| Compound | Symmetry | Case | Functional | Remark | Result |
|---|---|---|---|---|---|
| diamond cubic Si | Fd-3m | Cu on Si's site, charge 0, spin 1/2, about Cs symmetry, nucleus: Cu with 4 Si at 2.28 to 2.37 Å, part of the defect, 2.37 Å from the atom with the most spin | PBEsol on HSE06 geometries | not the lowest state that a search found; not HSE06's ground state; a mean over unlike nuclei or directions; may be spin-contaminated; sensitive to the k-mesh | Voronoi atomic spin population ρ 0.142 electrons |
| monoclinic HfO2 | P21/c | Al on Hf's site next to N on O's site, charge +1, spin 1/2, on the O site with 3 Hf at a mean 2.08 Å, about C1 symmetry, nucleus: O with 3 Hf at 2.05 to 2.13 Å, 2.64 Å from the atom with the most spin | r2SCAN on HSE06 geometries | this charge is never the stable one | Voronoi atomic spin population ρ 0.021 electrons |
| zinc blende SiGe | - | V(Ge)-V(Si), an ordered alloy, charge -1, spin 1/2, about C1 symmetry, nucleus: Si with 4 Ge at 2.39 to 2.42 Å, 2.39 Å from the atom with the most spin | DD-PBE0 on HSE06 geometries | the ground state is unsure; sensitive to the k-mesh | Voronoi atomic spin population ρ 0.039 electrons |
| alpha-quartz SiO2 | P3_221, #154 | Ag(i) defect, charge +2, spin 1/2, about C2 symmetry, nucleus: Si with 4 O at 1.59 to 1.66 Å, 3.36 Å from the atom with the most spin, mean of 2 alike | r2SCAN on HSE06 geometries | - | Voronoi atomic spin population ρ -0.001 electrons |
| beta-Si3N4 | P6_3/m, #176 | V(N) defect, charge +2, spin 1/2, on the N site with 3 Si at a mean 1.73 Å, about Cs symmetry, nucleus: Si with 3 N at 1.68 Å, with the most spin | DD-PBE0 on HSE06 geometries | this charge is never the stable one | Voronoi atomic spin population ρ 0.213 electrons |
| 4H-SiC | - | As(Si)-V(C), 4H polytype, charge 0, spin 1/2, on the hexagonal site of Si and the quasi-cubic site of C, about Cs symmetry, nucleus: C with 4 Si at 1.87 to 1.90 Å, 1.88 Å from the atom with the most spin, mean of 2 alike | r2SCAN on HSE06 geometries | - | Voronoi atomic spin population ρ 0.039 electrons |
| hafnon (HfSiO4) | - | V(Hf) defect, charge -3, spin 1/2, about Cs symmetry, nucleus: Si with 4 O at 1.60 to 1.69 Å, 1.69 Å from the atom with the most spin | r2SCAN on HSE06 geometries | this charge is never the stable one | Voronoi atomic spin population ρ -0.008 electrons |
| InP | - | V(P) defect, charge +2, spin 1/2, about C3v symmetry, nucleus: In with 3 P at 2.51 Å, with the most spin, mean of 3 alike | HSE06 hybrid DFT | this charge is never the stable one | Voronoi atomic spin population ρ 0.170 electrons; atomic s spin population ρ_s (PAW sphere) 0.008 electrons; p contribution to the site's PAW-sphere spin magnetisation 0.072 electrons; d-orbital spin population in the atom's PAW sphere 0.003 electrons |
| anatase TiO2 | I4_1/amd, #141 | Cu(Ti) defect, charge +1, spin 2, about Cs symmetry, nucleus: Ti with 6 O at 1.84 to 2.28 Å, 3.32 Å from the atom with the most spin | HSE06 hybrid DFT | a lower, rearranged state exists | Voronoi atomic spin population ρ -0.037 electrons; atomic s spin population ρ_s (PAW sphere) -0.003 electrons; p contribution to the site's PAW-sphere spin magnetisation -0.005 electrons; d-orbital spin population in the atom's PAW sphere -0.035 electrons |